First-principles data

HF/H<sub>3</sub>O⁺ attack on the Si-N bond of SiF<sub>2</sub>-NH in the cyclic Si3N4 model cluster SiF<sub>2</sub>NH(SiH<sub>2</sub>NH) in aqueous solution, 3 further explicit waters, etchant at 1 mol/L, its parts already together, associative path by DLPNO-CCSD(T)/CBS//B3LYP-D4 plus ωB97M-V/SMD solvation (remark: this method missed its lab check; in ωB97M-V/SMD it lies below a neighboring minimum, so is no barrier from that side; a structure keeps a stray imaginary mode) → ΔG<sub>TS2</sub> relative to the free reactants (Si-N breaking, T = 25 °C) -88.4 kJ/mol